Simulation summary

Formula, System, Functional, Remark, Result
reaction Ru(cymene)(chd)* → Ru(cymene)* + chd* on Ru(0001) precovered with 7.5 O per nm², "1.59 nm² cell, chd: 1,3-cyclohexadiene, cymene: p-cymene", RPBE//rev-vdW-DF2, "includes a transfer of charge that depends on the cell, and is probably overstated; the path may rise further; only an estimate, as no saddle converged", "ETS − EIS, with the adsorbed reactant as initial state 1.39 eV"
the reaction IrCl(CO)3* → IrCl(CO)2* + CO* on Ir(111) precovered with 6.8 Cl per nm², 1.03 nm² cell, RPBE//rev-vdW-DF2, "the layer rearranges into a higher form than its reference, and a lower one may exist; the reactant is unbound in this method, so this means little", "ETS − EIS, with the adsorbed reactant as initial state 0.47 eV"
elementary step Al(CH3)3* + * → Al(CH3)2* + CH3* on Rh(100), -, optB88-vdW//rev-vdW-DF2, the same calculation in rev-vdW-DF2 missed its lab check; it probably has a faster way to split, "ETS − EIS, with the adsorbed reactant as initial state 0.01 eV; ETS relative to the gas-phase reactant -2.19 eV"
reaction cyclo[CCCHCHCH]* → CCHCHCHC* on Mo(110) precovered with 10.7 O per nm², simulation cell of 1.12 nm² in the surface plane, optB88-vdW//rev-vdW-DF2, the same calculation in rev-vdW-DF2 missed its lab check on clean surfaces' barriers; the layer has a lower arrangement that the search missed, "ETS − EIS, with the adsorbed reactant as initial state 0.72 eV; transition-state energy relative to that on the clean surface, both referenced to the gas phase 0.81 eV"
AlHCl(ads) → AlH(ads) + Cl(ads) on Al-terminated D023-ZrAl3(110), -, RPBE//rev-vdW-DF2, -, "ETS − EIS, with the adsorbed reactant as initial state 0.31 eV"
elementary step Ni(CH2CHCH)* → CH2CHCH* + Ni* on an Al/Ni-terminated NiAl(110) slab carrying 6.4 preadsorbed Al(CH3) per nm², simulation cell of 0.94 nm² in the surface plane, rev-vdW-DF2, "this method missed its lab check on clean surfaces' barriers; the layer rearranges into a higher form than its reference, and a lower one may exist; an adsorbed state may be short-lived", "ETS − EIS, with the adsorbed reactant as initial state 0.53 eV; reverse activation energy relative to the separately adsorbed products 0.61 eV"
breakdown of CH2CO already adsorbed on Al/Ru-terminated RuAl(110) into CH2* and CO*, -, RPBE//rev-vdW-DF2, the saddle is mainly another motion than the bond's breaking, "ETS − EIS, with the adsorbed reactant as initial state 0.41 eV; ETS relative to the gas-phase reactant -0.76 eV"